DFT results

According to BEEF-vdW, a (11-20)-oriented film of Ir$_2$CoAl (~8 Å thick) has a density of states within about 0.2 eV of the Fermi energy of 1.151 states/eV per atom, a spin polarisation near the Fermi level of -19.41 % and a highest spin moment of any atom of 1.473 μB.
At the HSEsol level, the LaNiGa (11-20) surface (space group P6$_3$/mmc) (thickness t = 6.4 Å) shows a density of states within about 0.2 eV of the Fermi energy of 0.834 states/eV per atom.
According to DFT-PBEsol, the Zr$_3$PtCu$_2$Al$_3$ (10-10) surface (space group P-62m) (thickness t = 17.0 Å) has a density of states within about 0.2 eV of the Fermi energy of 0.709 states/eV per atom.
At the DFT-r2SCAN level, the ThAsS (101) surface (space group P4/nmm) (thickness t = 14.3 Å) shows a density of states within about 0.2 eV of the Fermi energy of 0.350 states/eV per atom.